CuMnGaS3 (P1), neutral Cu-on-Ga antisite, 36-atom cell
functional: DFT-PBEsol
average outward displacement of the defect's nearest neighbors: -0.027 Å
maximum host-atom displacement Δr_max: 0.087 Å

TaFeAs (Pnma, orthorhombic), neutral Fe vacancy (V_Fe), 24-atom cell
functional: DFT-r2SCAN
average outward displacement of the defect's nearest neighbors: -0.110 Å
maximum host-atom displacement Δr_max: 0.153 Å

ThFe₂Si₂ (I4/mmm, tetragonal), neutral antisite Fe on the Th sublattice (Fe_Th), 25-atom cell
functional: DFT-PBEsol
average outward displacement of the defect's nearest neighbors: -0.019 Å
maximum host-atom displacement Δr_max: 0.053 Å

LaZnAl₂Si (I4mm, tetragonal), neutral antisite Si on the Zn sublattice (Si_Zn), 25-atom cell
functional: DFT-r2SCAN
average outward displacement of the defect's nearest neighbors: 0.041 Å
maximum host-atom displacement Δr_max: 0.050 Å